{"compound": "Ga3AlAs3Bi", "space_group": "#38", "method": "GFN1-xTB (tight binding)", "volume per atom [Å3/atom]": 26.8}
{"compound": "wurtzite BAs", "space_group": "P63mc", "system": "-1.2% biaxial strain in the (0001) plane", "method": "HSE06@PBE", "calculated E_g [eV]": 1.82, "measured": "unstrained BAs (cubic, F-43m): band gap = 1.81 eV"}